Simulation summary

An O atom (neighbours Zn at 1.89 Å (which has 4 O), Zn at 2.03 Å (4 O), Zn at 2.04 Å (3 O), In at 2.45 Å (6 O); 2.59 Å from the defect) at an O vacancy (charge 0; the missing O was bonded to 1 In and 3 Zn; nearest metals Zn at 1.6 Å, Zn at 1.8 Å, In at 1.9 Å, Zn at 2.5 Å and Ga at 3.3 Å) in InGaZnO4 with an amorphous structure (1 eV smearing, energy calibration from the experimental ZnO peak position) was studied in r²SCAN with half a core hole (remark: not checked against measurements; a learned potential made the glass), where its peak cross-section of the O K-edge absorption (1st of 2 peaks) equals 1.06 Mb and its peak cross-section of the O K-edge absorption (2nd of 2 peaks) equals 0.94 Mb.
Within r²SCAN with a full core hole, an O atom (neighbours Ga at 1.86 Å (which has 4 O), In at 2.20 Å (5 O), In at 2.20 Å (6 O), In at 2.25 Å (5 O)) in non-crystalline In-Ga oxide of metal composition In:Ga = 3:1 (non-defective cell, melt-quench realization 4, spectrum broadened by 1 eV, photon energies calibrated using the experimental ZnO peak) (remark: not checked against measurements; a learned potential made the glass) is found to have a peak cross-section of the O K-edge absorption (1st of 2 peaks) of 1.14 Mb and a peak cross-section of the O K-edge absorption (2nd of 2 peaks) of 0.98 Mb.
Within r²SCAN with half a core hole, an O atom (neighbours Ga at 1.87 Å (which has 4 O), Ga at 1.90 Å (4 O), Ga at 1.92 Å (4 O); 2.81 Å from the defect) at an O vacancy (charge 0; the missing O was bonded to 3 Ga; nearest metals Ga at 1.5 Å, Ga at 1.6 Å, Ga at 2.2 Å, Ga at 3.4 Å and Ga at 3.5 Å) in Ga2O3 with an amorphous structure (1 eV smearing, energy calibration from the experimental ZnO peak position) (remark: not checked against measurements; a learned potential made the glass) is found to have a peak cross-section of the O K-edge absorption (1st of 3 peaks) of 1.36 Mb, a peak cross-section of the O K-edge absorption (2nd of 3 peaks) of 1.24 Mb and a peak cross-section of the O K-edge absorption (3rd of 3 peaks) of 0.44 Mb.
An O atom (neighbours Ga at 1.79 Å (which has 4 O), In at 2.09 Å (5 O), In at 2.10 Å (6 O)) in amorphous mixed oxide of indium, gallium and zinc in the atomic proportions 4:1:1 (non-defective cell, melt-quench realization 2, spectrum broadened by 1 eV, photon energies calibrated using the experimental ZnO peak) was studied in LAK with a full core hole on r²SCAN geometries (remark: not checked against measurements; a learned potential made the glass), where its peak cross-section of the O K-edge absorption (1st of 2 peaks) equals 1.08 Mb and its peak cross-section of the O K-edge absorption (2nd of 2 peaks) equals 0.48 Mb.
Within LAK with a full core hole on r²SCAN geometries, an O atom (of a hydroxyl; neighbours In at 2.16 Å (which has 5 O), In at 2.22 Å (6 O); H at 0.980 Å; 0.98 Å from the defect) at interstitial H (charge +1; as a hydroxyl; nearest metals Zn at 2.5 Å, In at 2.6 Å, In at 2.7 Å, In at 2.9 Å and In at 3.2 Å) in amorphous mixed oxide of indium, gallium and zinc in the atomic proportions 2:1:1 (1 eV smearing, energy calibration from the experimental ZnO peak position) (remark: not checked against measurements; a learned potential made the glass) is found to have a peak cross-section of the O K-edge absorption (1st of 3 peaks) of 1.38 Mb, a peak cross-section of the O K-edge absorption (2nd of 3 peaks) of 0.64 Mb and a peak cross-section of the O K-edge absorption (3rd of 3 peaks) of 0.37 Mb.
An O atom (neighbours In at 2.08 Å (which has 5 O), In at 2.15 Å (5 O), In at 2.22 Å (5 O)) in amorphous In2O3 (defect-free, quenched sample 3, 1 eV broadening, energy scale calibrated to ZnO's measured peak) was studied in r²SCAN with half a core hole (remark: not checked against measurements; a learned potential made the glass), where its peak cross-section of the O K-edge absorption (1st of 3 peaks) equals 1.16 Mb, its peak cross-section of the O K-edge absorption (2nd of 3 peaks) equals 0.88 Mb and its peak cross-section of the O K-edge absorption (3rd of 3 peaks) equals 0.48 Mb.
Within LAK with a full core hole on r²SCAN geometries, an O atom (neighbours Ga at 2.05 Å (which has 6 O), In at 2.13 Å (6 O), In at 2.15 Å (5 O), In at 2.19 Å (6 O)) in amorphous In-Ga-Zn oxide (In:Ga:Zn = 10:1:1) (defect-free, quenched sample 3, 1 eV broadening, energy scale calibrated to ZnO's measured peak) (remark: not checked against measurements; a learned potential made the glass) is found to have a peak cross-section of the O K-edge absorption (1st of 3 peaks) of 0.99 Mb, a peak cross-section of the O K-edge absorption (2nd of 3 peaks) of 0.75 Mb and a peak cross-section of the O K-edge absorption (3rd of 3 peaks) of 0.75 Mb.
Within r²SCAN with a full core hole, an O atom (neighbours In at 2.05 Å (which has 4 O), In at 2.07 Å (6 O), In at 2.10 Å (5 O); 2.6 Å from the defect) at an O vacancy (charge 0; the missing O was bonded to 1 In, 1 Ga and 1 Zn; nearest metals Ga at 1.5 Å, Zn at 1.6 Å, In at 2.1 Å, In at 3.2 Å and In at 3.4 Å) in amorphous mixed oxide of indium, gallium and zinc in the atomic proportions 4:2:3 (1 eV smearing, energy calibration from the experimental ZnO peak position) (remark: not checked against measurements; a learned potential made the glass) is found to have a peak cross-section of the O K-edge absorption (1st of 4 peaks) of 1.02 Mb, a peak cross-section of the O K-edge absorption (2nd of 4 peaks) of 0.56 Mb, a peak cross-section of the O K-edge absorption (3rd of 4 peaks) of 0.68 Mb and a peak cross-section of the O K-edge absorption (4th of 4 peaks) of 0.41 Mb.
An O atom (neighbours Zn at 1.93 Å (which has 4 O), Zn at 1.99 Å (4 O), In at 2.10 Å (6 O), In at 2.24 Å (6 O)) in non-crystalline In-Zn oxide of metal composition In:Zn = 1:1 (non-defective cell, melt-quench realization 4, spectrum broadened by 1 eV, photon energies calibrated using the experimental ZnO peak) was studied in r²SCAN with a full core hole (remark: not checked against measurements; a learned potential made the glass), where its peak cross-section of the O K-edge absorption (1st of 3 peaks) equals 0.88 Mb, its peak cross-section of the O K-edge absorption (2nd of 3 peaks) equals 0.92 Mb and its peak cross-section of the O K-edge absorption (3rd of 3 peaks) equals 0.73 Mb.
An O atom (neighbours Zn at 1.91 Å (which has 4 O), Zn at 1.93 Å (4 O), In at 2.09 Å (6 O)) in amorphous mixed oxide of indium, gallium and zinc in the atomic proportions 1:1:2 (non-defective cell, melt-quench realization 3, spectrum broadened by 1 eV, photon energies calibrated using the experimental ZnO peak) was studied in r²SCAN with a full core hole (remark: not checked against measurements; a learned potential made the glass), where its peak cross-section of the O K-edge absorption (1st of 2 peaks) equals 1.03 Mb and its peak cross-section of the O K-edge absorption (2nd of 2 peaks) equals 0.73 Mb.
Within r²SCAN with half a core hole, an O atom (neighbours Ga at 1.85 Å (which has 4 O), Ga at 1.96 Å (5 O), Zn at 2.08 Å (5 O), In at 2.19 Å (5 O)) in amorphous mixed oxide of indium, gallium and zinc in the atomic proportions 1:2:1 (non-defective cell, melt-quench realization 2, spectrum broadened by 1 eV, photon energies calibrated using the experimental ZnO peak) (remark: not checked against measurements; a learned potential made the glass) is found to have a peak cross-section of the O K-edge absorption (1st of 3 peaks) of 1.06 Mb, a peak cross-section of the O K-edge absorption (2nd of 3 peaks) of 0.99 Mb and a peak cross-section of the O K-edge absorption (3rd of 3 peaks) of 0.90 Mb.
Within r²SCAN with a full core hole, an O atom (of a hydroxyl; neighbours In at 2.18 Å (which has 6 O), In at 2.19 Å (6 O), In at 2.27 Å (5 O); H at 0.984 Å; 0.98 Å from the defect) at interstitial H (charge +1; as a hydroxyl; nearest metals In at 2.3 Å, In at 2.5 Å, In at 2.6 Å, Ga at 2.6 Å and In at 3.2 Å) in amorphous mixed oxide of indium, gallium and zinc in the atomic proportions 5:1:3 (1 eV smearing, energy calibration from the experimental ZnO peak position) (remark: not checked against measurements; a learned potential made the glass) is found to have a peak cross-section of the O K-edge absorption (1st of 2 peaks) of 1.48 Mb and a peak cross-section of the O K-edge absorption (2nd of 2 peaks) of 0.99 Mb.
Within LAK with a full core hole on r²SCAN geometries, an O atom (neighbours Zn at 2.01 Å (which has 4 O), Ga at 2.06 Å (5 O), Zn at 2.16 Å (5 O), In at 2.21 Å (6 O)) in amorphous In-Ga-Zn oxide (In:Ga:Zn = 1:3:6) (defect-free, quenched sample 4, 1 eV broadening, energy scale calibrated to ZnO's measured peak) (remark: not checked against measurements; a learned potential made the glass) is found to have a peak cross-section of the O K-edge absorption (1st of 3 peaks) of 1.24 Mb, a peak cross-section of the O K-edge absorption (2nd of 3 peaks) of 0.86 Mb and a peak cross-section of the O K-edge absorption (3rd of 3 peaks) of 0.55 Mb.
Within LAK with a full core hole on r²SCAN geometries, an O atom (neighbours Zn at 1.96 Å (which has 5 O), Zn at 2.05 Å (4 O), In at 2.16 Å (6 O), In at 2.24 Å (5 O)) in amorphous mixed oxide of indium, gallium and zinc in the atomic proportions 5:1:6 (non-defective cell, melt-quench realization 1, spectrum broadened by 1 eV, photon energies calibrated using the experimental ZnO peak) (remark: not checked against measurements; a learned potential made the glass) is found to have a peak cross-section of the O K-edge absorption (1st of 3 peaks) of 0.90 Mb, a peak cross-section of the O K-edge absorption (2nd of 3 peaks) of 0.90 Mb and a peak cross-section of the O K-edge absorption (3rd of 3 peaks) of 0.39 Mb.
Within r²SCAN with half a core hole, an O atom (neighbours Zn at 1.98 Å (which has 4 O), Zn at 2.09 Å (4 O), In at 2.13 Å (5 O), In at 2.14 Å (5 O)) in non-crystalline In-Zn oxide of metal composition In:Zn = 1:3 (quenched configuration 3, free of defects, after an energy-lowering rearrangement, broadening width 1 eV, measured ZnO peak used as the energy calibration standard) (remark: not checked against measurements; a learned potential made the glass) is found to have a peak cross-section of the O K-edge absorption (1st of 3 peaks) of 0.92 Mb, a peak cross-section of the O K-edge absorption (2nd of 3 peaks) of 1.18 Mb and a peak cross-section of the O K-edge absorption (3rd of 3 peaks) of 0.47 Mb.
An O atom (neighbours Zn at 1.90 Å (which has 4 O), Zn at 2.03 Å (5 O), In at 2.19 Å (5 O), In at 2.29 Å (5 O)) in amorphous mixed oxide of indium, gallium and zinc in the atomic proportions 3:1:2 (non-defective cell, melt-quench realization 1, spectrum broadened by 1 eV, photon energies calibrated using the experimental ZnO peak) was studied in r²SCAN with a full core hole (remark: not checked against measurements; a learned potential made the glass), where its peak cross-section of the O K-edge absorption (1st of 3 peaks) equals 1.08 Mb, its peak cross-section of the O K-edge absorption (2nd of 3 peaks) equals 0.64 Mb and its peak cross-section of the O K-edge absorption (3rd of 3 peaks) equals 0.42 Mb.